Computed values

- beta-silicon nitride, Au_Si center, charge 0, spin 1/2, about C1 symmetry, nucleus: N with 3 Si at 1.78 to 1.81 Å, 3.15 Å from the atom with the most spin: DD-PBE0 on HSE06 geometries (remark: the ground state is unsure) a_iso(¹⁴N) 3.84 MHz, axial part b of the ¹⁴N hyperfine interaction (A∥ = a_iso + 2b) 1.29 MHz, ¹⁴N quadrupole coupling constant e²qQ/h -1.18 MHz, atomic spin population (Voronoi partitioning) 0.022 electrons
- gallium(III) nitride, N_Ga center, charge -1, spin 1/2, about Cs symmetry, nucleus: N with 1 N at 1.46 Å and 3 Ga at 1.98 to 2.14 Å, 1.46 Å from the atom with the most spin, mean of 2 alike: DD-PBE0 on HSE06 geometries a_iso(¹⁴N) -1.38 MHz, axial part b of the ¹⁴N hyperfine interaction (A∥ = a_iso + 2b) 3.37 MHz, ¹⁴N quadrupole coupling constant e²qQ/h 3.54 MHz, atomic spin population (Voronoi partitioning) 0.059 electrons
- aluminum nitride, N_Al center, charge -3, spin 1/2, about C1 symmetry, nucleus: N with 1 N at 1.34 Å and 2 Al at 1.81 Å, 1.34 Å from the atom with the most spin: r2SCAN on HSE06 geometries (remark: in a test radical the isotropic part was over 25% off the all-electron value) a_iso(¹⁴N) 22.9 MHz, axial part b of the ¹⁴N hyperfine interaction (A∥ = a_iso + 2b) 21.1 MHz